r2SCAN+rVV10 run on Cd7Te6Br2 [P-4m2, no. 115] finished: calculated excess of a free layer's least direct gap over its band gap = 0.00 eV, depth of a free layer's highest filled level below the vacuum's = 6.29 eV, step in the vacuum level across a free layer = 0.00 eV, calculated excess of a free layer's band gap over the crystal's = 0.20 eV, net moment of a free layer = 0 μB per nm²
r2SCAN+rVV10 run on InSeBr [R3m] finished: calculated excess of a free layer's least direct gap over its band gap = 0.36 eV, depth of a free layer's highest filled level below the vacuum's = 6.62 eV, step in the vacuum level across a free layer = 0.08 eV, calculated excess of a free layer's band gap over the crystal's = 0.38 eV, net moment of a free layer = 0 μB per nm²
r2SCAN+rVV10 run on Pb3SnS3I2 [P3m1] finished: calculated excess of a free layer's least direct gap over its band gap = 0.00 eV, depth of a free layer's highest filled level below the vacuum's = 5.67 eV, step in the vacuum level across a free layer = 0.06 eV, calculated excess of a free layer's band gap over the crystal's = 0.20 eV, net moment of a free layer = 0 μB per nm²